Computed values

Calculations on cubic Cu3B7O13Br boracite with r2SCAN yield a Cu phonon band center of 181 cm⁻¹, a B phonon band center of 849 cm⁻¹, an O phonon band center of 617 cm⁻¹ and a Br phonon band center of 92 cm⁻¹.